Computed values

4H-SiC, sulfur–vacancy defect pair (S_{C}–V_{Si}), 4H polytype, charge +1, spin 3/2, on the hexagonal site of Si and the quasi-cubic site of C, about Cs symmetry, nucleus: C with 3 Si at 1.84 to 1.85 Å, with the most spin, mean of 3 alike by DD-PBE0 on HSE06 geometries (remark: a state with opposed spins is lower; the ground state is unsure) => A_iso(¹³C) 31.8 MHz, b(¹³C) (where A∥ = a + 2b) 20.8 MHz, ∫(ρ↑ − ρ↓) dV over the atom's Voronoi cell 0.724 electrons
H interstitial in 2:2:1 (In:Ga:Zn) amorphous In-Ga-Zn oxide, sample #3 (168 atoms), Fermi level at the CBM, relative to ½H2 by HISS (remark: a learned potential made the glass; the activation energy is too high, to judge by measurements) => sum of the lowest formation energy and the long-range migration barrier, charge +1 0.68 eV
gaseous TeCl(NEtMe), name: chloro(ethylmethylamido)tellurium by G0W0@ωB97X-D3(BJ)//ωB97X-D3(BJ) => electron binding energy of occupied level 1, numbered downward from the highest with degenerate levels taken together 8.2 eV
non-crystalline In-Zn oxide of metal composition In:Zn = 1:5, Zn atom (bonded to 4 O; 3.71 Å from the defect) at an O vacancy (charge +2; the missing O was bonded to 1 In and 3 Zn; nearest metals Zn at 2.2 Å, In at 2.3 Å, Zn at 2.3 Å, Zn at 2.5 Å and Zn at 3.3 Å) by LAK on r2SCAN geometries (remark: such values missed their lab check; a learned potential made the glass) => C_Q (e²qQ/h) of ⁶⁷Zn 11.2 MHz
H-terminated Si(110) surface, one H atop each top Si atom, after I substitution of 2.4 H nm⁻², 1.25 nm² surface cell by r2SCAN+rVV10 => mean net atomic charge (Bader) of added I with 1 Si neighbours -0.53 e, d(I-Si), mean for added I bonded to 1 Si 2.485 Å
the reaction MoOCl4* → MoCl4* + O* on Mo(321) precovered with 5.4 Al per nm², 1.11 nm² cell by RPBE//rev-vdW-DF2 => saddle-point energy with respect to the gaseous reactant -2.72 eV
GaN(10-10) (clean surface), Pt atom (bonded to 4 C, and to N of the surface) of intact adsorbed Pt(MeCp)Me3, coverage 1.01 × 10¹⁴ cm⁻² by r2SCAN ΔSCF on r2SCAN+rVV10 geometries (remark: its lab check passed, but had no case like this; partly dissociated, with a bond stretched by over 18%; its calibration, in a metal, may not carry over; at best metastable, as a reacted form is lower; less sure for a transition metal in a compound) => Pt 4f7/2 core ionization energy (relative to the vacuum level of the surface with no adsorbate, calibrated using one experimental peak) 78.67 eV
oxygen vacancy near the Al2O3/Al0.25Ga0.75N(0001) interface, 4.8 Å into the amorphous Al2O3 from interface 1, the Ga face, (0001), of Al0.25Ga0.75N against Al2O3, total charge 0, reaction: the O vacancy + H2 → 2 H on its cations by HISS (remark: one path at one site in one model; an end point may not be fully relaxed; the path dips below its start; the products have a lower arrangement; not checked against measurements) => reaction energy (negative = exothermic) -1.49 eV
hydroxylated α-Al2O3(0001) (15.3 bridging OH/nm²), band of the symmetric Si-C stretch of CH3 bonded to Si (one mode per cell) at the reacting site after the step O-H* + SiMe3Cl → O-SiMe3* + HCl, cell area 1.4 nm² by r2SCAN+rVV10 (remark: the product may have lower forms; less sure, as it couples to atoms that were held) => contribution of the assigned motion to the band 54 %
intermediate complex in the ligand exchange In(CH3)Cl2 + Al(CH3)3 → In(CH3)2Cl + Al(CH3)2Cl in the gas phase, singlet spin state, old bonds retained alongside the new by ωB97X-D3(BJ) => d(Al–Cl) for the bond formed by the reaction 2.29 Å, Mayer bond order (MBO) of the Al–Cl bond created during the reaction 0.69
AlCl3 adsorbed on Al/Sc-terminated Al3Sc(111) precovered with 7.7 Br per nm², 1.16 nm² cell by RPBE//rev-vdW-DF2 (remark: a rough estimate, and no saddle) => E_barrier for adlayer penetration, from the gas phase 2.30 eV
interstitial H in amorphous In2O3 (in cells of 150 atoms), average over samples by HSE06 + transition-state theory with r2SCAN prefactors (remark: a learned potential made the glass; the activation energy is too high, to judge by measurements on In-Ga-Zn oxides) => E_a of defect diffusion in charge state +1, 100–400 °C 1.27 eV
reaction Ni(tmeda)Cl2* → NiCl2* + tmeda* on Ni/Si-terminated NiSi(111) precovered with 2.6 Si per nm², 1.54 nm² cell, tmeda: tetramethylethylenediamine by optB88-vdW//rev-vdW-DF2 (remark: the same calculation in rev-vdW-DF2 missed its lab check on clean surfaces' barriers; an adsorbed state may be short-lived; the saddle has no imaginary mode on a rigid slab; the surface itself rearranges; DFT didn't follow the whole path; further bonds break past the saddle) => activation energy from the adsorbed reactant 0.62 eV
La,H-codoped polar orthorhombic ZrO2 (Pca2₁) with La on 6.25% of cation sites and H on 3.12% of anion sites, at zero stress, one Zr30La2O62H2 SQS realization, spatially uniform switching, roles of polar and spacer layers exchanged by r²SCAN (remark: the same calculation in r2SCAN+rVV10 missed its lab check; real films switch at far lower fields) => theoretical intrinsic coercivity from the steepest slope of the polarization-reversal path, forward 9.8 MV/cm, intrinsic coercive field from max. dE/dP along the path, backward switching 6.6 MV/cm
amorphous oxide with a metal composition of In:Ga:Zn = 2:1:3, Zn atom (bonded to 4 O; 3.27 Å from the defect) at an O vacancy holding one H (charge -1; as H on metal; the missing O was bonded to 2 In and 2 Zn; nearest metals Zn at 1.8 Å, Zn at 1.9 Å, In at 2.4 Å, In at 3.1 Å and Zn at 3.5 Å) by LAK on r2SCAN geometries (remark: such values missed their lab check; a learned potential made the glass; the structure isn't a minimum in HSE06; it may ionize in a larger cell; metals trap two of the electrons, and in HSE06 such forms are almost never as stable as charge +1) => C_Q (e²qQ/h) of ⁶⁷Zn 22.3 MHz
β-Si3N4(0001) with surface densities of 6.0 nm⁻² for NH2 and 6.0 nm⁻² for NH, band of the symmetric C-H stretch of CH3 bonded to C (one mode per cell) at the reacting site after the step N-H* + Ru(EtCp)(dmpd) → N-Ru(EtCp)* + Hdmpd (dmpd = 2,4-dimethylpentadienyl), cell area 1.5 nm² by GGA-PBEsol (remark: the product may have lower forms) => average length of the stretching bonds 1.103 Å